{"formula": "tetragonal YCu₄Zn₂", "sg": "I4/mmm, tetragonal", "case": "neutral Y_{Cu}, pure-element reservoirs, 28-atom supercell", "xc": "TM", "remark": "doubtful: it includes the strain energy of another functional's geometry", "E_form [eV]": 1.54}
{"formula": "trigonal MgPb₂SSe₂", "sg": "P3m1, trigonal", "case": "neutral Pb_{S}, pure-element reservoirs, 24-atom supercell", "xc": "PET-OMat-S (machine-learned potential)", "E_form [eV]": 3.28}
{"formula": "tetragonal Sc₃RhAu₂", "sg": "P4/mmm, tetragonal", "case": "neutral V_{Sc} (next to 4 Au, 4 Rh and 6 Sc), pure-element reservoirs, 24-atom supercell", "xc": "SCAN+rVV10", "remark": "doubtful: it includes the strain energy of another functional's geometry", "E_form [eV]": 3.60}
{"formula": "cubic Ca₆TiO₈", "sg": "Fm3̄m, cubic", "case": "neutral Cuᵢ, pure-element reservoirs, 30-atom supercell", "xc": "PBEsol", "E_form [eV]": 2.89}
{"formula": "TeSO4", "sg": "Cc", "case": "neutral Li interstitial, 24-atom cell, from the pure elements", "xc": "HSE06", "E_form [eV]": -1.03}
{"formula": "triclinic Sc₂Bi₃SbTe₉", "sg": "P1, triclinic", "case": "neutral V_{Bi} (site 1 of 3), pure-element reservoirs, 30-atom supercell", "xc": "SevenNet-0+D3(BJ) (machine-learned potential)", "E_form [eV]": 1.22}
{"formula": "Ti4Si2CN", "sg": "P-3m1", "case": "neutral Ti vacancy (next to 3 N), 32-atom cell, from the pure elements", "xc": "vdW-DF-cx", "remark": "doubtful: it includes the strain energy of another functional's geometry", "E_form [eV]": 3.55}
{"formula": "GeSiC3", "sg": "Cm", "case": "neutral Ge-on-Si antisite, 50-atom cell, from the pure elements", "xc": "LDA", "remark": "doubtful: it includes the strain energy of another functional's geometry", "E_form [eV]": 1.23}
{"formula": "trigonal Ta₂Mo₂Se₅Te₃", "sg": "P3m1, trigonal", "case": "neutral V_{Se} (site 2 of 5), pure-element reservoirs, 36-atom supercell", "xc": "mBEEF", "remark": "doubtful: it includes the strain energy of another functional's geometry", "E_form [eV]": 2.90}
{"formula": "Ca2Zn4AlGe3", "sg": "P-4m2", "case": "neutral Ge-on-Al antisite, 40-atom cell, from the pure elements", "xc": "vdW-DF-cx", "remark": "doubtful: it includes the strain energy of another functional's geometry", "E_form [eV]": 0.07}
{"formula": "Co2Ni2GeSi3", "sg": "Pm", "case": "neutral Si-on-Ge antisite, 32-atom cell, from the pure elements", "xc": "PET-OMat-S (machine-learned potential)", "E_form [eV]": -0.54}
{"formula": "Ti3GeN", "sg": "Cmcm", "case": "neutral N interstitial, 30-atom cell, from the pure elements", "xc": "r2SCAN", "E_form [eV]": 0.05}
{"formula": "monoclinic LaPt₃B", "sg": "Pm, monoclinic", "case": "neutral V_{Pt} (12-fold site), pure-element reservoirs, 30-atom supercell", "xc": "PBEsol", "E_form [eV]": 2.43}
{"formula": "Au2CuSn4", "sg": "C2/m", "case": "neutral Cu-on-Sn antisite (5-fold site), 28-atom cell, from the pure elements", "xc": "PET-OMat-S (machine-learned potential)", "E_form [eV]": 0.93}
{"formula": "trigonal Sb₂Se", "sg": "P3̄m1, trigonal", "case": "neutral Seᵢ, selenium-rich, 36 atoms/cell", "xc": "LDA+SOC", "remark": "doubtful: it includes the strain energy of another functional's geometry", "E_form [eV]": 1.16}
{"formula": "orthorhombic HfVMo₁₄", "sg": "Cmmm, orthorhombic", "case": "neutral v_{Mo} (site 2 of 6), pure-element reservoirs, 32-atom supercell", "xc": "HSE06", "remark": "doubtful: it includes the strain energy of another functional's geometry", "E_form [eV]": 4.36}
{"formula": "rhombohedral AlBAs₂", "sg": "R3m, rhombohedral", "case": "neutral V_{Al} (site 2 of 2), pure-element reservoirs, 72-atom supercell", "xc": "HSE06", "remark": "doubtful: it includes the strain energy of another functional's geometry", "E_form [eV]": 2.24}
{"formula": "Ba2LaTaO6", "sg": "R-3", "case": "neutral O interstitial, 30-atom cell, from the pure elements", "xc": "LDA", "remark": "doubtful: it includes the strain energy of another functional's geometry", "E_form [eV]": 0.01}
{"formula": "Hf4Zr2CN5", "sg": "C2/m", "case": "neutral N vacancy (site 3 of 3), 36-atom cell, from the pure elements", "xc": "r2SCAN", "remark": "doubtful", "E_form [eV]": 3.52}
{"formula": "rhombohedral V₂Ti₂MoC₅", "sg": "R3m, rhombohedral", "case": "neutral Ti_{V} (site 2 of 2), pure-element reservoirs, 40-atom supercell", "xc": "PET-OMAD-S (machine-learned potential)", "E_form [eV]": -0.80}
{"formula": "trigonal Au₃Ag₂In₄", "sg": "P3m1, trigonal", "case": "neutral Ag_{Au} (next to 1 Ag and 7 In), pure-element reservoirs, 36-atom supercell", "xc": "optB88-vdW", "remark": "doubtful: it includes the strain energy of another functional's geometry", "E_form [eV]": 0.71}
{"formula": "tetragonal CaCu₄Si₃", "sg": "P4/mmm, tetragonal", "case": "neutral V_{Ca}, pure-element reservoirs, 32-atom supercell", "xc": "LDA", "remark": "doubtful: it includes the strain energy of another functional's geometry", "E_form [eV]": 4.05}
{"formula": "tetragonal SrAuP", "sg": "I4̄m2, tetragonal", "case": "neutral V_{P}, pure-element reservoirs, 30-atom supercell", "xc": "MACE-MPA-0 (machine-learned potential)", "E_form [eV]": 0.98}
{"formula": "rhombohedral BaCu₂In", "sg": "R3̄m, rhombohedral", "case": "neutral V_{Cu}, pure-element reservoirs, 32-atom supercell", "xc": "r2SCAN", "E_form [eV]": 0.34}